DFT results

Calculations on a free-standing 2D crystal of molybdenum(IV) sulfide (under an in-plane biaxial strain of +1%) with PBE yield an average nearest-neighbor distance of 2.423 Å, a thickness between the outermost atoms of 3.448 Å, a minimum distance from Mo to its nearest neighbors of 2.394 Å and a largest Mo–ligand distance in the first coordination shell of 2.792 Å.